DFT results

monoclinic HfO2 (P21/c), Al on Hf's site next to a vacancy of O, charge -1, on the O site with 4 Hf at 2.14 to 2.25 Å by r²SCAN (remark: such values missed their lab check) → initial-state contribution to the O 1s XPS binding-energy shift from the pristine crystal, averaged over 2 atoms 2.0 Å from the defect centre -0.41 eV, initial-state contribution to the O 1s XPS binding-energy shift from the pristine crystal, averaged over 2 atoms 2.2 Å from the defect centre -0.42 eV, O 1s binding energy shift from the defect-free crystal in the initial-state approximation, for one atom 3.0 Å from the defect centre (lower value of 2 site types at this distance) -0.39 eV, initial-state O 1s core-level shift (CLS, binding-energy scale) from pristine bulk for one atom in the shell 3.0 Å from the defect center, higher in value of the shell's 2 site classes -0.18 eV, initial-state shift in O 1s core-electron binding energy (ΔCEBE) from its perfect-crystal value, for a single atom 3.1 Å from the defect center -0.23 eV, initial-state shift in O 1s core-electron binding energy (ΔCEBE) from its perfect-crystal value, for a single atom 3.3 Å from the defect center -0.83 eV
monoclinic HfZrO₄ (HZO) (No. 7), gold replacing hafnium, polar orthorhombic phase, Hf and Zr in alternate (001) planes, charge -3 by r²SCAN (remark: such values missed their lab check) → initial-state shift in O 1s core-electron binding energy (ΔCEBE) from its perfect-crystal value, for a single atom 2.9 Å from the defect center -1.06 eV, initial-state shift in O 1s core-electron binding energy (ΔCEBE) from its perfect-crystal value, for a single atom 3.1 Å from the defect center -0.39 eV, initial-state shift in O 1s core-electron binding energy (ΔCEBE) from its perfect-crystal value, for a single atom 3.6 Å from the defect center -0.31 eV
α-Al2O3 (R-3c), vacancy of Al next to a vacancy of O, charge -1 by r²SCAN (remark: such values missed their lab check) → O 1s binding energy shift from the defect-free crystal in the initial-state approximation, for one atom 2.3 Å from the defect centre (lower value of 2 site types at this distance) -1.65 eV, initial-state O 1s core-level shift (CLS, binding-energy scale) from pristine bulk for one atom in the shell 2.3 Å from the defect center, higher in value of the shell's 2 site classes -1.39 eV, initial-state contribution to the O 1s XPS binding-energy shift from the pristine crystal, averaged over 2 atoms 2.4 Å from the defect centre -2.00 eV, initial-state shift in O 1s core-electron binding energy (ΔCEBE) from its perfect-crystal value, for a single atom 2.6 Å from the defect center 0.19 eV, initial-state shift in O 1s core-electron binding energy (ΔCEBE) from its perfect-crystal value, for a single atom 2.9 Å from the defect center -0.05 eV, O 1s binding energy shift from the defect-free crystal in the initial-state approximation, for one atom 3.0 Å from the defect centre (lower value of 2 site types at this distance) -1.80 eV
monoclinic ZrO2 (P21/c), F on O's site next to interstitial F, charge 0, on the O site with 3 Zr at 2.05 to 2.16 Å by r²SCAN (remark: such values missed their lab check) → initial-state contribution to the O 1s XPS binding-energy shift from the pristine crystal, averaged over 2 atoms 3.3 Å from the defect centre -0.08 eV, initial-state shift in O 1s core-electron binding energy (ΔCEBE) from its perfect-crystal value, for a single atom 3.5 Å from the defect center -0.09 eV, initial-state shift in O 1s core-electron binding energy (ΔCEBE) from its perfect-crystal value, for a single atom 3.7 Å from the defect center 0.05 eV, initial-state shift in O 1s core-electron binding energy (ΔCEBE) from its perfect-crystal value, for a single atom 4.5 Å from the defect center 0.17 eV
α-quartz SiO2 (P3221), S on O's site next to a vacancy of Si, charge 0 by r²SCAN (remark: such values missed their lab check) → initial-state shift in O 1s core-electron binding energy (ΔCEBE) from its perfect-crystal value, for a single atom 3.6 Å from the defect center 0.21 eV, O 1s binding energy shift from the defect-free crystal in the initial-state approximation, for one atom 3.8 Å from the defect centre (lower value of 2 site types at this distance) 0.02 eV, initial-state O 1s core-level shift (CLS, binding-energy scale) from pristine bulk for one atom in the shell 3.8 Å from the defect center, higher in value of the shell's 2 site classes 0.11 eV
c-indium oxide, gallium–fluorine complex (Ga_In–Fᵢ), charge -1, on the In site with 6 O at 2.18 Å by r²SCAN (remark: such values missed their lab check) → initial-state shift in O 1s core-electron binding energy (ΔCEBE) from its perfect-crystal value, for a single atom 0.8 Å from the defect center -0.87 eV, initial-state shift in O 1s core-electron binding energy (ΔCEBE) from its perfect-crystal value, for a single atom 2.3 Å from the defect center -0.40 eV, O 1s binding energy shift from the defect-free crystal in the initial-state approximation, for one atom 2.7 Å from the defect centre (lower value of 2 site types at this distance) -0.46 eV, initial-state O 1s core-level shift (CLS, binding-energy scale) from pristine bulk for one atom in the shell 2.7 Å from the defect center, higher in value of the shell's 2 site classes -0.38 eV, initial-state shift in O 1s core-electron binding energy (ΔCEBE) from its perfect-crystal value, for a single atom 2.8 Å from the defect center -0.40 eV, initial-state shift in O 1s core-electron binding energy (ΔCEBE) from its perfect-crystal value, for a single atom 3.2 Å from the defect center -0.45 eV
monoclinic InGaZnO₄ (IGZO) (No. 10), aluminum–lithium complex (Al_Zn–Li_Zn), Ga and Zn ordered in rows, charge 0 by r²SCAN (remark: such values missed their lab check) → initial-state shift in O 1s core-electron binding energy (ΔCEBE) from its perfect-crystal value, for a single atom 1.3 Å from the defect center 0.03 eV, initial-state shift in O 1s core-electron binding energy (ΔCEBE) from its perfect-crystal value, for a single atom 1.5 Å from the defect center -0.05 eV, average initial-state O 1s core-level shift (CLS, binding-energy scale) from pristine bulk for 2 atoms in the shell 2.7 Å from the defect center, lower in value of the shell's 2 environments -0.45 eV, initial-state O 1s core-level binding energy shift relative to the pristine crystal, averaged over 2 atoms at 2.7 Å from the defect center (higher value of 2 inequivalent site types at that distance) 0.03 eV, O 1s binding energy shift from the defect-free crystal in the initial-state approximation, for one atom 3.3 Å from the defect centre (lower value of 2 site types at this distance) -0.51 eV, initial-state O 1s core-level shift (CLS, binding-energy scale) from pristine bulk for one atom in the shell 3.3 Å from the defect center, higher in value of the shell's 2 site classes 0.02 eV
quartz-type germanium dioxide, germanium vacancy, charge 0 by r²SCAN (remark: such values missed their lab check) → initial-state shift in O 1s core-electron binding energy (ΔCEBE) from its perfect-crystal value, for a single atom 1.1 Å from the defect center -0.11 eV, initial-state shift in O 1s core-electron binding energy (ΔCEBE) from its perfect-crystal value, for a single atom 1.5 Å from the defect center 3.15 eV, O 1s binding energy shift from the defect-free crystal in the initial-state approximation, for one atom 1.9 Å from the defect centre (lower value of 2 site types at this distance) 1.16 eV, initial-state O 1s core-level shift (CLS, binding-energy scale) from pristine bulk for one atom in the shell 1.9 Å from the defect center, higher in value of the shell's 2 site classes 1.60 eV, initial-state shift in Ge 2p core-electron binding energy (ΔCEBE) from its perfect-crystal value, for a single atom 2.2 Å from the defect center 0.35 eV, initial-state shift in Ge 2p core-electron binding energy (ΔCEBE) from its perfect-crystal value, for a single atom 2.5 Å from the defect center 0.25 eV
wurtzite ZnO (P63mc), Ti on Zn's site, charge +2 by r²SCAN (remark: such values missed their lab check) → initial-state contribution to the O 1s XPS binding-energy shift from the pristine crystal, averaged over 4 atoms 1.8 Å from the defect centre 1.75 eV, initial-state shift in O 1s core-electron binding energy (ΔCEBE) from its perfect-crystal value, for a single atom 3.2 Å from the defect center 0.92 eV
alpha-tin monoxide (No. 129), hydrogen–hydrogen complex (Hᵢ–Hᵢ), charge +2 by r²SCAN (remark: such values missed their lab check) → initial-state shift in O 1s core-electron binding energy (ΔCEBE) from its perfect-crystal value, for a single atom 0.8 Å from the defect center 0.97 eV, initial-state shift in O 1s core-electron binding energy (ΔCEBE) from its perfect-crystal value, for a single atom 2.0 Å from the defect center 1.26 eV, initial-state shift in O 1s core-electron binding energy (ΔCEBE) from its perfect-crystal value, for a single atom 2.3 Å from the defect center 0.30 eV, initial-state shift in O 1s core-electron binding energy (ΔCEBE) from its perfect-crystal value, for a single atom 2.9 Å from the defect center 0.23 eV, initial-state shift in O 1s core-electron binding energy (ΔCEBE) from its perfect-crystal value, for a single atom 3.1 Å from the defect center 0.58 eV, initial-state shift in O 1s core-electron binding energy (ΔCEBE) from its perfect-crystal value, for a single atom 3.4 Å from the defect center 0.41 eV
monoclinic gallium oxide, aluminum–gallium complex (Al_Ga–Gaᵢ), charge +3, on the Ga site with 4 O at 1.84 to 1.87 Å by r²SCAN (remark: such values missed their lab check) → initial-state shift in O 1s core-electron binding energy (ΔCEBE) from its perfect-crystal value, for a single atom 3.3 Å from the defect center 1.05 eV, initial-state contribution to the O 1s XPS binding-energy shift from the pristine crystal, averaged over 2 atoms 3.9 Å from the defect centre 1.52 eV
rutile titanium dioxide, zinc replacing titanium, charge 0 by r²SCAN (remark: such values missed their lab check) → initial-state shift in O 1s core-electron binding energy (ΔCEBE) from its perfect-crystal value, for a single atom 3.5 Å from the defect center -0.08 eV, initial-state shift in O 1s core-electron binding energy (ΔCEBE) from its perfect-crystal value, for a single atom 3.6 Å from the defect center 0.25 eV, initial-state shift in O 1s core-electron binding energy (ΔCEBE) from its perfect-crystal value, for a single atom 4.3 Å from the defect center 2.29 eV, initial-state shift in O 1s core-electron binding energy (ΔCEBE) from its perfect-crystal value, for a single atom 4.7 Å from the defect center 0.19 eV